Simulation summary

According to GGA-PBEsol, MgZnO2 (Cmmm) (+1.5% biaxial strain in the (001) plane) (remark: without LO-TO splitting) has a top zone-centre optical mode of 585 cm⁻¹.
According to r²SCAN, Ba3Ag2Cd2As4 (P-3m1) (on the lattice of Ba3Au2Cd2As4) (remark: without LO-TO splitting) has a top zone-centre optical mode of 169 cm⁻¹.
According to GGA-PBEsol, BaCd3Se4 (P6_3/mmc) (remark: without LO-TO splitting) has a top zone-centre optical mode of 186 cm⁻¹.
At the GGA-PBEsol level, Ga2TaAsO8 (Cmmm) (-3.6% biaxial strain in the (010) plane, other dimensions held) (remark: without LO-TO splitting) shows a top zone-centre optical mode of 992 cm⁻¹.
At the r²SCAN level, cubic perovskite rubidium calcium tribromide (remark: without LO-TO splitting) shows a top zone-centre optical mode of 213 cm⁻¹.
According to PET-OMAD-S+D3(BJ) (machine-learned potential), SrI2 (R-3m) (remark: without LO-TO splitting) has a top zone-centre optical mode of 138 cm⁻¹.
According to r²SCAN, Pb3Hg2SSe4 (R3m) (on the lattice of Cd3Hg2SSe4) (remark: without LO-TO splitting) has a top zone-centre optical mode of 241 cm⁻¹.
According to GGA-PBEsol, BaGeAs2O8 (C2/m) (-0.5% biaxial strain in the (001) plane) (remark: without LO-TO splitting) has a top zone-centre optical mode of 899 cm⁻¹.